When the dissociation of adsorbed SiCl₄ into adsorbed SiCl₃ and Cl on Co(0001) is calculated with RPBE//rev-vdW-DF2 (remark: DFT didn't follow the whole path), the transition-state level on the energy profile, with the gas-phase reactant as zero is 1.40 eV.
When one impact of a neutral 25 eV Cl atom on p(2×2) asymmetric-dimer model of clean Si(100) (normal impact on a slab at 0 K, aimed 0.1 Å away from the topmost Si, with a top Si atom 0.10 Å off the incident axis and another Si, 1.4 Å deep, 1.82 Å off it) is calculated with r²SCAN molecular dynamics (remark: one trajectory, not a mean), the Cl projectile depth at deepest penetration (from the topmost host atom, positive downward) is 0.72 Å, the minimum projectile–Si distance along the trajectory is 1.39 Å and the max. recoil KE of any Si slab atom is 25.57 eV.
We ran PBEsol + defect scattering theory on a Si-site vacancy (V_Si) in orthorhombic TiSi (titanium monosilicide) (#62) (remark: not checked against measurements; only the initial slope, as a whole at.% may add far less) and found that its isotropic average of the dilute-limit defect resistivity per at.% is 126 μΩ cm per at.%.
We ran r²SCAN+rVV10 on the reaction MoCl5 → MoCl4* + Cl* at a full inhibitor layer of isopropanol (bound by iPrOH + OH* → C3H7O* + H2O; 3.6 per nm²), less one molecule per cell, on a-Al₂O₃ with an OH site density of 7.2 sites/nm² (lateral cell area: 1.11 nm²) (remark: not checked against measurements; a product has no bond to the surface, and might desorb; a surface atom is drawn up, over an unknown barrier; one patch of a glass that a learned potential made; other bonds change too; the slab has a lower form) and found that its energy change of reaction from isolated reactants to adsorbed products is -1.88 eV.
When the dissociation of adsorbed CH₂NH into adsorbed CHNH and H on Mo(321) is calculated with r²SCAN+rVV10//rev-vdW-DF2 (remark: not checked against measurements), the reaction energy relative to isolated adsorbed species, without coadsorbate interactions is -0.55 eV.
When the gas-phase dissociative electron attachment e⁻ + GeMe3(NH2) → GeMe3⁻ + NH2 is calculated with r²SCAN-D4//ωB97X-D3(BJ) (remark: not checked against measurements), the thermodynamic energy threshold E_thr at 0 K is 2.42 eV.
When the electron-impact fragmentation of WF₄(NH₂) gas into the cation WF₃(NH₂)⁺ and the atomic anion F⁻ is calculated with ωB97M-V//ωB97X-D3(BJ) (remark: not checked against measurements), the thermodynamic energy threshold E_thr at 0 K is 9.74 eV.
We ran ωB97M-V/SMD//B3LYP-D4 on the aqueous-phase F⁻ attack that cleaves the Si–N bond of the SiN_x model cluster Si(NH₂)F₂-N(SiH₃)₂ (3 additional explicit water molecules, 1 M etchant, associative mechanism) (remark: this method missed its lab check; in ωB97M-V/SMD it lies below a neighboring minimum, so is no barrier from that side) and found that its TS3 free energy referenced to the free reactants (H transfer, 25 °C) is 15.5 kJ mol⁻¹.
We ran HSE06 on r²SCAN geometries on a Ga atom (bonded to 4 O; 3.47 Å from the defect) at an O vacancy holding one H (charge +1; as H on metal; the missing O was bonded to 3 In; nearest metals In at 1.9 Å, In at 2.2 Å, In at 2.3 Å, Ga at 2.9 Å and Ga at 3.5 Å) in melt-quenched amorphous InGaZnO₄ (quench rate 3 K/ps) (remark: such values missed their lab check; a learned potential made the glass) and found that its nuclear quadrupole coupling constant C_Q of ⁷¹Ga is 11.4 MHz.
When the F–Co pair (neutral atoms, isolated) (lowest-energy electronic solution found, vs. two non-interacting atoms) is calculated with scalar-relativistic LDA (remark: not checked against measurements), the interaction energy at a separation of 0.4 Å is 946.0 eV, the interaction energy at a separation of 0.45 Å is 654.0 eV, the interaction energy at a separation of 0.5 Å is 460.0 eV, the interaction energy at a separation of 0.6 Å is 241.1 eV, the interaction energy at a separation of 0.7 Å is 135.5 eV and the interaction energy at a separation of 0.8 Å is 79.09 eV.
We ran rev-vdW-DF2 on CH₂C adsorbed on Si-terminated t-WSi₂(112) (remark: this method missed its lab check; the surface itself rearranges) and found that its formation energy (reference species: CH₄(g), H₂(g)) is 2.06 eV.
When the etch step *TiF + HF(g) → *TiF-F + H (on 1 OH) (HF splitting its H-F bond; once the site has reacted with 1 HF) on bare anatase TiO2(001) (1.28 nm² cell) is calculated with r²SCAN+rVV10 (remark: not checked against measurements), the ΔE_ads before reaction (negative if bound) is -0.76 eV and the energy of the product relative to the separated reactants is -1.02 eV.
When one Ir atom on free-standing monolayer 1H-MoS2 with one S vacancy in the upper face is calculated with RPBE on r²SCAN+rVV10 geometries (remark: not checked against measurements), the permeation barrier through the sheet from the upper side, relative to the adsorption site where the atom lands is 4.36 eV and the permeation barrier through the sheet from the lower side, relative to the adsorption site where the atom lands is 2.50 eV.
We ran r2SCAN on V_C at the Si-core 90° Shockley partial dislocation on the basal plane in hexagonal SiC (silicon carbide) (#186) (4H polytype, Burgers vector 1/3⟨1-100⟩, line along ⟨11-20⟩, glide plane (0001), core structure: glide set, with the double-period reconstruction, one defect per 12.3 Å of line) (remark: not checked against measurements) and found that its charge transition level ε(+2/+1) at the dislocation core, relative to the bulk VBM is 0.64 eV, its charge transition level ε(+1/0) at the dislocation core, relative to the bulk VBM is 0.88 eV, its charge transition level ε(0/-1) at the dislocation core, relative to the bulk VBM is 1.90 eV, its charge transition level ε(-1/-2) at the dislocation core, relative to the bulk VBM is 2.34 eV, its bulk defect level (+2/+1) above E_v is 1.23 eV and its bulk defect level (+1/0) above E_v is 1.44 eV.
When an isolated pair of neutral Rh and Cs atoms (lowest electronic state found, head-on collision, by centre-of-mass energy) is calculated with scalar-relativistic CCSD(T) (remark: not checked against measurements), the minimum interatomic separation R_min in a collision at 3000 eV is 0.522 Å.
When the aqueous cleavage of the Ge-Ge bond of GeH(GeH3)F-GeH3 (a cluster model of germanium) by water (3 further explicit waters, in pure water, associative path) is calculated with PBE0-D3(BJ)/SMD//B3LYP-D4 (remark: this method missed its lab check; in ωB97M-V/SMD it lies below a neighboring minimum, so is no barrier from that side), the TS3 free energy referenced to the free reactants (H transfer, 25 °C) is 127.5 kJ mol⁻¹.
We ran PBEsol on Cu randomly substituted for Al in cubic IrAl (#221) (concentration 24% on the aluminum sublattice, 11.8 per 100 sites overall) and found that its root-mean-square displacement of atoms from their ideal lattice positions is 0.03 Å and its largest principal strain against the perfect crystal at equal volume (in any cell, uncertain by up to 2 points) is 0.1 %.
When gaseous MoOCl(NMe2)⁻ (doublet, anion of: chloro(dimethylamido)oxomolybdenum) is calculated with B2GP-PLYP-D3(BJ)//ωB97X-D3(BJ), the E_el(quartet) − E_el(doublet) is 0.31 eV.
We ran r2SCAN on an In atom (bonded to 5 O; 3.75 Å from the defect) at an O vacancy (charge +2; the missing O was bonded to 1 In, 1 Ga and 2 Zn; nearest metals Zn at 2.3 Å, Zn at 2.3 Å, Ga at 2.9 Å, Ga at 3.2 Å and In at 3.7 Å) in amorphous In-Ga-Zn-O (In:Ga:Zn = 4:2:3) (remark: not checked against measurements; a learned potential made the glass; includes a lasting rearrangement of the glass; without the cell's charged background, about 0.2 eV higher per unit of positive charge; with the core hole its sign may differ) and found that its initial-state In 1s core-level binding energy shift relative to the In average in the defect-free film is 0.71 eV and its initial-state contribution to the In 1s binding energy shift, referenced to the same atom with no defect present is 0.08 eV.
We ran ωB97M-V/C-PCM//B3LYP-D4 on acid hydrolysis of the Si–C bond in the low-k organosilicate cluster model Si(OH)F₂-CH₃ by aqueous H₃O⁺ (3 additional explicit water molecules, 1 M etchant, associative mechanism) (remark: this method missed its lab check; in ωB97M-V/SMD it lies below a neighboring minimum, so is no barrier from that side; probably too high, as the hydronium must stay beside the bond) and found that its Gibbs free energy difference ΔG at 25 °C of transition state 1 (Si-O formation accompanied by H transfer) with respect to the sum of the isolated reactants is 73.4 kJ mol⁻¹.
We ran DLPNO-CCSD(T)/CBS//B3LYP-D4 plus ωB97M-V/SMD solvation on the silicon nitride wet-etch step in which H2O cleaves the Si-N bond of the model cluster Si(NH₂)F₂-NHSiH₃ in aqueous solution (associative route in pure H₂O, 3 explicit waters in addition to the reactants) (remark: this method missed its lab check; probably overstates the barrier, as another protonated group would leave first; another path, with a much lower barrier, may be taken instead; ωB97M-V's Si-N barriers are far below those from measured etch rates) and found that its Gibbs energy of activation at 25 °C taken as the largest increase from the reactants or any preceding minimum is 70.2 kJ mol⁻¹ and its common logarithm of the transition-state theory (TST) rate per bond per second in pure water at 25 °C is 0.5.
When a Ru atom (bonded to 7 C, and to 3 Ru of the surface) of intact adsorbed tricarbonyl(2,3-dimethylbutadiene)ruthenium on O-precovered Ru(0001) (0.25 ML, hcp sites, 2×2) (coverage = 0.99/nm2) is calculated with RPBE ΔSCF on r²SCAN+rVV10 geometries (remark: not checked against measurements; at best metastable, as a reacted form is lower; less sure for a transition metal in a compound), the core-level Ru 3d5/2 binding-energy shift (relative to Ru bonded to 7 C in gaseous Ru(dmbd)(CO)3, after adding the adsorbate-free surface's work function) is -1.49 eV.
When the reaction Ru(Cp)* → Ru(cyclo[CCHCHCHCH])* + H* on Ru/Si-terminated CsCl-type RuSi(110) is calculated with RPBE//rev-vdW-DF2, the transition-state energy relative to the adsorbed reactant is 1.73 eV.
When a metal-ferroelectric-metal stack of (001)-oriented P4mm PbZr₀.₅Ti₀.₅O₃ and Ag(001) electrodes at zero bias (17 cation planes thick, ending in (Zr,Ti)O2, ordered alloy, fcc Ag strained to fit the film, abrupt single-domain model) is calculated with LDA on r²SCAN+rVV10 geometries (remark: the same calculation in r2SCAN+rVV10 missed its lab check; sensitive to the k-mesh; a band edge is near the Fermi level in r2SCAN+rVV10, so carriers may spill into the film; includes any change in the interface's bonding), the electron barrier change ΔΦ_n upon polarization switching (away from the electrode minus toward it) is 1.51 eV.
We ran harmonic transition-state theory on RPBE//rev-vdW-DF2 on CH₂CHCH₂_ad → CH₂CCH₂_ad + H_ad on IrSi (011) (Si-terminated, axes b < a < c) and found that its decadic logarithm of the forward rate coefficient in s⁻¹ at 200 °C is -0.1, its decadic logarithm of the forward rate coefficient in s⁻¹ at 300 °C is 2.2, its decadic logarithm of the forward rate coefficient in s⁻¹ at 400 °C is 3.9 and its log10 of the reverse reaction rate per site in s⁻¹ at unit coverages and 300 °C is 8.0.
When the reaction SiHCl3(g) → SiHCl2* + Cl* (dissociative adsorption) at the two atoms of one dimer (bare Si and bare Si) on H-precovered Si₀.₇₅Ge₀.₂₅(001)-(2×1), reaction site excepted, under −1.0% epitaxial strain to match Si (2.36 nm² slab cell) is calculated with transition-state theory on rev-vdW-DF2//r²SCAN+rVV10 (remark: r2SCAN+rVV10 missed its lab check on barriers; one random arrangement of the alloy), the log10 of the reaction rate per free site in s⁻¹ from the gas at 1 Torr and 400 °C is 1.6, the log10 of the reaction rate per free site in s⁻¹ from the gas at 1 Torr and 600 °C is 1.6, the log10 of the reaction rate per free site in s⁻¹ from the gas at 1 Torr and 800 °C is 1.6, the log10 of the reaction rate per free site in s⁻¹ from the gas at 1 Torr and 1000 °C is 1.6, the lg(k/s⁻¹), adsorbed state → TS, at 400 °C is 10.2 and the lg(k/s⁻¹), adsorbed state → TS, at 600 °C is 10.6.
We ran r²SCAN-D4//PBE0-D3(BJ) on the gas-phase reaction In(NHMe)3 → InH(NHMe)2 + HN=CH2 (remark: not checked against measurements) and found that its enthalpy of activation at 298 K (one step) is 146.3 kJ mol⁻¹.
When Ge–O scission in GeH₃-OH by HCl(aq) (reactants plus 3 explicit H2O, preformed etchant complex conc. 1 M, associative mechanism) is calculated with r²SCAN-D4/SMD//B3LYP-D4 (remark: this method missed its lab check), the free energy of the pre-reaction complex with respect to the isolated reactants at 25 °C is 10.0 kJ mol⁻¹, the relative Gibbs free energy of TS1 (Ge-Cl bond forming and 2 H transfers, 25 °C, separated reactants set to zero) is 24.8 kJ mol⁻¹, the free energy of the adduct intermediate relative to the isolated reactants at 25 °C is 4.5 kJ mol⁻¹ and the ΔG(separated reactants → product complex) at 25 °C is 3.0 kJ mol⁻¹.
We ran PBEsol on a substitutional Pd dopant (Pd_Ir) in Ir (iridium) (remark: this method missed its lab check) and found that its relaxation volume is 0.4 Å3, its formation energy sensitivity to equibiaxial tensile strain in the (111) plane, ∂E_form/∂ε is -13 meV/% and its slope of defect formation energy vs. axial tensile strain, uniaxial stress in the [100] direction is -4 meV/%.
We ran LAK + Landauer transport on the Σ3 (55-7)/(-1-13)[1-10] asymmetric tilt grain boundary in rock-salt TiN (remark: the same calculation in r2SCAN missed its lab check on pure metals' clean boundaries) and found that its RA product is 1.32 fΩ m², its average reflection probability R for electrons incident from the (55-7) grain is 63.8 %, its average reflection probability R for electrons incident from the (-1-13) grain is 61.7 % and its specific Landauer conductance (per unit area) is 0.4750 ×10¹⁵ S/m².
We ran r²SCAN+rVV10 on rescaled rev-vdW-DF2 geometries on Ta substituting for one Co atom at a depth of 2.1 Å in Al/Co-terminated CoAl(110) (remark: the same calculation in rev-vdW-DF2 missed its lab check on pure metals; the slab may have a lower magnetic state; reference state: run without spin, though it may be magnetic) and found that its solute segregation energy (zero at the corresponding site 4.1 Å deep, negative where this site is more stable) is -1.73 eV.
We ran transition-state theory on rev-vdW-DF2//r²SCAN+rVV10 on bis(dimethylamino)dimethylsilane adsorbed on a-Si₃N₄ with 4.3 NH₂/nm² and 4.3 NH/nm² (lateral cell area: 1.16 nm²) (remark: not checked against measurements; one patch of a glass that a learned potential made; the slab has a lower form) and found that its k_B T² d ln k_des/dT for molecular desorption at 250 °C is 0.55 eV, its base-10 logarithm of the rate constant for desorption of the intact molecule in s⁻¹ at 150 °C is 11.7 and its base-10 logarithm of the rate constant for desorption of the intact molecule in s⁻¹ at 250 °C is 12.9.